Calculated properties

non-crystalline Ga-Zn oxide of metal composition Ga:Zn = 1:2, O atom (bonded to 1 Ga and 3 Zn; 3.58 Å from the defect) at an O vacancy (charge +2; the missing O was bonded to 1 Ga and 3 Zn; nearest metals Ga at 2.1 Å, Zn at 2.4 Å, Zn at 2.4 Å, Zn at 2.6 Å and Zn at 3.3 Å) / r2SCAN (remark: not checked against measurements; a learned potential made the glass; includes a lasting rearrangement of the glass; without the cell's charged background, about 0.2 eV higher per unit of positive charge; with the core hole its sign may differ) / initial-state O 1s binding energy relative to the average for oxygen in the defect-free film: 0.25 eV / initial-state ΔBE(O 1s) vs. the same atom without the defect: 0.06 eV
copper (Fm-3m), Ca dissolved / PBEsol on r2SCAN geometries (remark: the same calculation in r2SCAN missed its lab check on differences between solutes) / activation energy for vacancy-mediated diffusion at equilibrium, referenced to the most stable site: 1.46 eV